DFT results

According to HSE06, strontium palladium fluoride (SrPdF₄) in I4/mcm has a bulk modulus calculated with the HSE06 hybrid functional of 67 GPa, a HSE06 shear modulus G of 26 GPa and a Young's modulus calculated with HSE06 of 69 GPa.
According to r²SCAN, Lu2FeS4 in Fd-3m has an E_form of -1.8 eV per atom.
According to HSEsol, cesium thallium magnesium selenide (CsTlMgSe₂) in I-4m2 has a magnetization M of 0.0 μ_B/atom.
According to HSE06, TlHg₂SbTe₄ in R-3m has a calculated smallest direct gap of 0.68 eV.
At the r2SCAN+rVV10 level, cesium mercury telluride (Cs₂Hg₆Te₇) in P4₂nm shows a volume per atom of 38 Å^3/atom.
At the PBE level, lanthanum chromium nitride (La₃Cr₂N₆) in I4/mmm (without spin polarization) shows a bulk elastic modulus of 159 GPa.
According to r2SCAN+rVV10, cesium potassium beryllium chloride (CsK₂BeCl₅) in I4/mcm has a volumetric mass density of 2.71 g/cc and an atomization energy per atom of 3.63 eV per atom.
At the r²SCAN level, Rh4Ir in P-3m1 shows a magnetization M of 0.0 μ_B/atom.
According to r2SCAN+U, barium cobalt fluoride (BaCoF₆) in R-3m has a largest site-resolved magnetic moment of 0.90 μB, a magnetisation μ0M of 0.00 T and an energy of the lowest non-ferromagnetic order relative to the ferromagnetic state of -1 meV per magnetic atom.
At the r2SCAN+U level, CaNiO3 in P63/mmc shows a volume per atom of 11 Å^3/atom.
According to r²SCAN, K₂PdCl₄ (potassium palladium(II) chloride) in P4/mmm has an E_form of -1.6 eV per atom. In the lab, it shows a formation enthalpy of -259 kcal/mol.
At the r2SCAN+rVV10 level, Eu₃Be₃AsP₂ in P-62m shows a largest site-resolved magnetic moment of 6.89 μB, a magnetisation μ0M of 1.62 T, an absolute value of the spin polarization at EF of 14 % and an energy of the lowest non-ferromagnetic order relative to the ferromagnetic state of 21 meV per magnetic atom.
At the r2SCAN+rVV10 level, rubidium yttrium bismuth sulfide (Rb₂YBiS₄) in P2/m shows a magnetization M of 0.0 μ_B/atom.
According to r2SCAN+rVV10, GdClF in R3m has a magnetization M of 0.0 μ_B/atom.
According to r²SCAN, the Y-Rh-Al compound Y₃RhAl₅ in R3m has an E_form of -0.7 eV per atom.
At the PBE level, the Ta-Os compound TaOs₃ in P6₃/mmc shows a volumetric mass density of 20.60 g/cc, an E_hull (compound itself excluded from the hull) of -5 meV/atom, an atomization energy per atom of 8.48 eV per atom and an electronic DOS g(EF) of 1.05 per eV per atom.
According to HSE06, RbSb₂O₅F in I4₁md has a calculated band gap Eg of 3.3 eV.
According to r2SCAN+rVV10, As4OS3·H2O in P1 has a volumetric mass density of 3.31 g/cc, an E_hull (compound itself excluded from the hull) of 46 meV/atom and an atomization energy per atom of 3.43 eV per atom.
At the r2SCAN+U level, KV4O8 in C2/m shows a volumetric mass density of 4.22 g/cc and an E_hull (compound itself excluded from the hull) of 3 meV/atom.
At the HSE06 level, RbCuMnSe2 in I-4m2 shows a calculated smallest direct gap of 2.63 eV.
At the r²SCAN level, cesium iron fluoride (CsFeF₄) in P4/mmm shows a magnetization M of 0.0 μ_B/atom.
According to r²SCAN, CsAuO2 in Cmcm has a volumetric mass density of 6.08 g/cc, an E_hull (compound itself excluded from the hull) of -103 meV/atom and an atomization energy per atom of 3.31 eV per atom.
At the r2SCAN+rVV10 level, lithium nickel manganese oxide (Li₄Ni₃Mn₃O₁₀) in P-1 shows a calculated smallest direct gap of 1.23 eV.
According to PBE, barium copper fluoride (BaCuF₄) in R-3 has a volumetric mass density of 4.32 g/cc, an E_hull (compound itself excluded from the hull) of 43 meV/atom and an atomization energy per atom of 4.36 eV per atom.
At the r2SCAN+rVV10 level, cesium sodium titanium sulfide (CsNaTiS₃) in Cmcm shows an O₂ mass uptake (step 1) of 5.3 %.
At the r²SCAN level, zirconium manganese arsenide (ZrMn₄As₂) in P4₂/mnm shows a largest site-resolved magnetic moment of 3.04 μB, a magnetisation μ0M of 0.00 T, an absolute value of the spin polarization at EF of 0.0 % and an energy of the lowest non-ferromagnetic order relative to the ferromagnetic state of -114 meV per magnetic atom.
At the r2SCAN+rVV10 level, La₈(CN₂)₁₁I₂ in Imm2 shows an E_form of -1.0 eV per atom.
According to HSEsol, vacancy-ordered double perovskite cesium hexabromotitanate has a magnetization M of 0.0 μ_B/atom.
According to r2SCAN with spin-orbit coupling in second variation, thallium indium chromium fluoride (Tl₂InCrF₆) in Fm-3m has an orbital moment mL of the most magnetic atom calculated with r²SCAN of -0.027 μB.
At the PBE level, LiCr(CN₂)₂ in C2/c shows a volumetric mass density of 2.78 g/cc, an E_hull (compound itself excluded from the hull) of 70 meV/atom and an atomization energy per atom of 5.59 eV per atom.
According to r2SCAN+U, lithium manganese chromium oxide (Li₄Mn₃CrO₈) in C2/m (remark: the magnetic order is undecided) has a largest site-resolved magnetic moment of 3.31 μB, a magnetisation μ0M of 0.00 T and an energy of the lowest non-ferromagnetic order relative to the ferromagnetic state of -44 meV per magnetic atom.
According to r²SCAN, the Na-Fe-Pd compound NaFePd₂ in Fm-3m has a largest site-resolved magnetic moment of 3.49 μB, a magnetisation μ0M of 0.74 T, an absolute value of the spin polarization at EF of 75 % and an energy of the lowest non-ferromagnetic order relative to the ferromagnetic state of 17 meV per magnetic atom.